LuNi4Au intermetallic (space group F-43m, #216) | r2SCAN | enthalpy of formation: -0.38 eV per atom